{"formula": "ZrHfSi", "sg": "Fmmm", "xc": "r2SCAN meta-GGA", "unscreened intraband plasma energy [eV]": 3.49, "lowest unscreened intraband plasma energy over electric-field directions [eV]": 2.74, "lowest plasmon energy ħω_pl [eV]": 18.33, "total solar absorptance of an opaque surface [%]": 45, "luminous transmittance of a 10 nm thick film [%]": 25, "hyperbolic bandwidth [eV]": 0.00}